When NaReO<sub>4</sub> in I4<sub>1</sub>/a, No. 88 is calculated with HSEsol, the computed band gap is 5.3 eV.
We ran r2SCAN on LiSr4Mg7ON7 in P3m1 and found that its computed band gap is 2.2 eV.
When Na<sub>3</sub>Ag<sub>2</sub>AuS<sub>3</sub> in Fddd, No. 70 is calculated with r²SCANh, the computed band gap is 3.1 eV.
When TlHg2Cl5 in P21/m is calculated with HSE06, the computed band gap is 3.8 eV.
We ran HSE06 on Cd<sub>5</sub>Ga<sub>2</sub>Sb<sub>2</sub>S<sub>5</sub> in Imm2, No. 44 and found that its computed band gap is 1.2 eV.
We ran HSEsol on Li<sub>2</sub>Bi<sub>2</sub>Nb<sub>2</sub>O<sub>9</sub> in P-3c1, No. 165 and found that its computed band gap is 4.0 eV.
When In<sub>2</sub>O<sub>3</sub> in Pbcn, No. 60 is calculated with HSE06, the computed band gap is 2.5 eV. When In2O3 (Ia-3) is measured, the band gap is 2.6 eV.
When GaVO4 in C2221 is calculated with r²SCAN+D4, the computed band gap is 3.5 eV.
We ran r2SCAN on LaThRu<sub>2</sub>As<sub>2</sub>O<sub>2</sub> in P4mm, No. 99 and found that its computed band gap is 0.0 eV.
When Ge<sub>2</sub>ON<sub>2</sub> in Imm2, No. 44 is calculated with HSE06, the computed band gap is 4.2 eV.
When NaMo<sub>2</sub>O<sub>4</sub> in P-1, No. 2 is calculated with HSE06, the computed band gap is 1.0 eV.
When Nd<sub>3</sub>WCr<sub>2</sub>B<sub>12</sub> in Cmmm, No. 65 is calculated with HSE06 (remark: 4f levels left out), the computed band gap is 0.0 eV.
We ran HSE06 on Cl<sub>2</sub>O in Imm2, No. 44 and found that its computed band gap is 2.1 eV.
We ran HSE06 on Mo2O5Cl2 in Cmc21 and found that its computed band gap is 3.1 eV.
When NaNbO<sub>2</sub>F<sub>2</sub> in P2<sub>1</sub>, No. 4 is calculated with r²SCANh, the computed band gap is 4.4 eV.
We ran r²SCAN+rVV10 on SiOF6 in Cm and found that its computed band gap is 4.0 eV.
When KGa<sub>3</sub>Al<sub>2</sub>SnP<sub>6</sub> in P6<sub>3</sub>mc, No. 186 is calculated with HSE06, the computed band gap is 0.9 eV.
We ran GW (G0W0 from r²SCAN) on MgGa<sub>2</sub>O<sub>4</sub> in P2<sub>1</sub>3, No. 198 and found that its computed band gap is 5.4 eV.
When LaMo<sub>3</sub>O<sub>6</sub> in P-1, No. 2 is calculated with HSE06, the computed band gap is 1.6 eV.
When VTc<sub>6</sub>Ge in P-6m2, No. 187 is calculated with r2SCAN, the computed band gap is 0.0 eV.
We ran HSE06 on Te<sub>3</sub>Se in P3<sub>1</sub>21, No. 152 and found that its computed band gap is 0.5 eV.
We ran HSE06 on ScCuSn in F-43m, No. 216 and found that its computed band gap is 0.0 eV.
We ran DD-r²SCANH with spin-orbit coupling on TlGa2I3 in P21/m and found that its computed band gap is 2.4 eV.
When Si<sub>16</sub>BC<sub>14</sub>N in Pmm2, No. 25 is calculated with HSE06, the computed band gap is 1.3 eV.